First-principles data

HSE06 hybrid DFT run on Mg₉La₁₆Y₂ (C2/m), closely spaced impurity pair finished: D(E) averaged from about 0.4 eV below to about 0.4 eV above EF = 0.961 states/eV per atom
r2SCAN meta-GGA run on TaNi₂Ga (Fm-3m), (110) slab, slab thickness = 8.4 Å finished: theoretical energy band gap = 0.00 eV
DD-RSH-CAM+SOC run on ordered GaP₀.₇₅Sb₀.₂₅ (Amm2), Bi on the Sb site (Bi_Sb), 1 in every 4 substituted finished: theoretical largest energy gap near the Fermi level = 0.454 eV, theoretical E_gap (HOMO-LUMO) = 0.454 eV
rVV10 run on MnPt₃O₈ (R-3m), 2D form, 1L (remark: not the ground state) finished: largest on-site spin moment = 2.807 μ_B